## CH₂NH₂ adsorbed on the Al-terminated NiAl(100) surface
rev-vdW-DF2 results
net atoms-in-molecules (AIM) charge of the adsorbate: -0.84 e
work function shift on adsorption at 1 adsorbate per 1.0 nm²: -0.58 eV
highest adsorbate normal-mode frequency (harmonic approximation): 3356 cm-1